{"compound": "amorphous InGaZnO4 of low density (5.53 g/cm³)", "system": "H atom (neighbours Zn at 1.75 Å (which has 3 O), Zn at 1.82 Å (3 O); nearest O at 2.48 and 2.60 Å) at interstitial H (charge 0; as H on metal; nearest metals Zn at 1.7 Å, Zn at 1.8 Å, Ga at 3.1 Å, Zn at 3.4 Å and Ga at 3.6 Å)", "method": "r²SCAN", "remark": "a learned potential made the glass; the structure isn't a minimum in HSE06; this form is never the stable one in HSE06", "site-projected s spin magnetisation (PAW sphere) [electrons]": 0.145}